Simulation summary

Q: What does r²SCAN give for the C_Si-N_i complex in diamond cubic silicon (spin magnetic moments of 1 and 0 μB in charge states 0 and -1, respectively) (remark: such barriers missed their lab check, and real ones can be far lower)?
A: The classical capture barrier from the configuration-coordinate curves (electron capture at charge 0) is 0.01 eV, the Marcus capture barrier (electron capture at charge 0) is 0.01 eV and the Marcus capture barrier (hole capture at charge -1) is 0.62 eV.

Q: What does HISS give for the V_Ge-H_i complex in zinc-blende SiGe in F-43m (atomically ordered alloy, net magnetization 0 μB/cell (q = -1), 1 μB/cell (q = -2)) (remark: the same atoms are lower as another defect; the spin is unsure; a lower electronic state was found; such barriers missed their lab check, and real ones can be far lower)?
A: The classical capture barrier from the configuration-coordinate curves (electron capture at charge -1) is 0.00 eV and the Marcus capture barrier (electron capture at charge -1) is 0.00 eV.

Q: What does DD-r²SCAN give for the Sn_Hf-H_i complex in monoclinic hafnium oxide (spin magnetic moments of 1 and 0 μB in charge states -2 and -3, respectively) (remark: one charge is never the lowest (negative U); the pair isn't bound at some charges; such barriers missed their lab check, and real ones can be far lower)?
A: The classical capture barrier from the configuration-coordinate curves (electron capture at charge -2) is 0.05 eV and the Marcus capture barrier (electron capture at charge -2) is 0.03 eV.

Task: estimate the r²SCAN result for vanadium on the lanthanum site in A-type lanthanum oxide (spin magnetic moments of 0 and 1 μB in charge states +2 and +1, respectively) (remark: from an extrapolated curve; such barriers missed their lab check, and real ones can be far lower).
Answer: classical capture barrier from the configuration-coordinate curves (electron capture at charge +2) 0.15 eV

Task: estimate the r²SCAN result for C on Si's site next to Ge on Si's site in beta-Si3N4 in P63/m (net spin 1 μB at charge +1 and 0 μB at charge 0, in a metastable form at charge 0) (remark: one vibration describes it poorly; from an extrapolated curve; such barriers missed their lab check, and real ones can be far lower).
Answer: classical capture barrier from the configuration-coordinate curves (hole capture at charge 0) 0.46 eV and Marcus capture barrier (hole capture at charge 0) 0.25 eV

Task: estimate the HISS result for Ni_Si in sinoite (disilicon dinitride oxide) (spin magnetic moments of 5 and 4 μB in charge states +1 and 0, respectively) (remark: the spin is unsure; such barriers missed their lab check, and real ones can be far lower).
Answer: classical capture barrier from the configuration-coordinate curves (hole capture at charge 0) 0.00 eV and Marcus capture barrier (hole capture at charge 0) 0.00 eV

Q: What does DD-r²SCAN give for Cl_O in cuprite (cuprous oxide) (total magnetic moment 1 μB for q = 0 and 0 μB for q = -1, metastable configuration at q = -1) (remark: it has rearranged away from the named sites; one charge is never the lowest (negative U); such barriers missed their lab check, and real ones can be far lower)?
A: The classical capture barrier from the configuration-coordinate curves (electron capture at charge 0) is 0.63 eV, the Marcus capture barrier (electron capture at charge 0) is 0.20 eV and the Marcus capture barrier (hole capture at charge -1) is 1.37 eV.

Q: What does HSE give for the P_Si-H_i complex in alpha-quartz silica in P3_221 (spin magnetic moments of 0 and 1 μB in charge states 0 and -1, respectively) (remark: one charge is never the lowest (negative U); one vibration describes it poorly; such barriers missed their lab check, and real ones can be far lower)?
A: The classical capture barrier from the configuration-coordinate curves (electron capture at charge 0) is 0.60 eV.